Q: What does DFT-PBE give for a (001) film of LuS (about 11 Å thick, with Y for the outermost Lu)?
A: The average DOS within approximately ±0.2 eV of the Fermi level is 0.467 states/eV per atom.

Q: What does PBE+D3(BJ) give for Mo3Se3Te5Zr (Pm, no. 6)?
A: The a-axis lattice constant is 6.391 Å, the cell length b is 3.361 Å, the c-axis length is 13.05 Å, the mass density is 7.476 g/cm^3, the mean nearest-neighbour (NN) spacing is 2.647 Å and the cell angle beta (conventional cell) is 96.41 deg.

Task: estimate the DFT-PBE result for a substitutional Ga impurity at the Si site (site 3 of 6) in GeSi (Pm, no. 6) (substitution level 1/12).
Answer: a-axis lattice constant 6.880 Å, cell length b 3.977 Å, c-axis length 9.782 Å, average distance from the impurity site to the 4 nearest atoms 2.435 Å and change in cell volume per atom 0.996 %

Measurements on the (001) surface of MgO (Fm-3m) find a surface energy of 1.2 J/m² ((001) face, extrapolated to 0 K).
Task: estimate the PW91 result for the magnesium oxide(001) surface (Fm-3m, no. 225) (8.3 Å thin film).
Answer: surface energy 0.90 J/m²

Task: estimate the DFT-PBEsol result for the MoW4(100) surface (C2/m, no. 12) (12.9 Å thin film).
Answer: surface energy 3.83 J/m²

Task: estimate the DFT-PBEsol result for the AlBN2(11-20) surface (P3m1, no. 156) (7.1 Å thin film).
Answer: surface energy 1.22 J/m²

Q: What does HSEsol give for a substitutional Si impurity at the P site in Cd2IP (R3m, no. 160) (substitution level 1/7)?
A: The total magnetic moment per cell is 1.001 Bohr magnetons and the highest spin magnetic moment among all atomic sites is 0.093 Bohr magnetons.

Q: What does PBE+D3(BJ) give for S4SeTa2 (C2/m, no. 12)?
A: The formation energy is -0.85 eV atom⁻¹.

Task: estimate the MACE-MPA-0 (machine-learned potential) result for the CdCuS2(11-20) surface (P3m1, no. 156) (5.7 Å thin film).
Answer: surface energy 0.28 J/m²

Task: estimate the DFT-r2SCAN result for the tetragonal silver gallium sulfide(110) surface (6.0 Å thin film).
Answer: ionization energy 6.17 eV

Q: What does PBE+D3(BJ) give for a substitutional P impurity at the S site (next to 3 Ta) in NbS4Ta (P-6m2, no. 187) (substitution level 1/16) (remark: doubtful)?
A: The average DOS within approximately ±0.4 eV of the Fermi level is 0.645 states/eV per atom.

Measurements on Li3Sb (α, Na3As type, P63/mmc) find an ionisation energy of 3.9 eV (photoemissive threshold).
Q: What does RPBE+D3 give for the (0001) surface of hexagonal Li3Sb (P63/mmc) (12.5 Å film)?
A: The ionization energy is 2.94 eV.

Q: What does DFT-HSE06 give for AgRb2Sb (Cmcm, no. 63)?
A: The calculated largest gap near EF is 1.841 eV and the calculated energy separation between the highest filled and lowest empty states is 1.841 eV.

Q: What does DFT-PBE give for the GaHf2(101) surface (I4/mcm, no. 140) (4.2 Å thin film)?
A: The mean nearest-neighbour (NN) spacing is 2.800 Å, the separation of the film's two opposite outermost atomic planes is 2.649 Å and the min. internuclear distance is 2.781 Å.

Task: estimate the DFT (LDA) result for a neutral C vacancy in C2HfTi (R-3m, no. 166) (relative to the pure elements, supercell of 28 atoms).
Answer: energy of formation 1.09 eV

In experiments on AlAs (F-43m), a = 5.661 Å (zincblende, 298 K).
Q: What does DFT-PBEsol give for zinc-blende AlAs (F-43m)?
A: The a-axis lattice constant is 5.681 Å.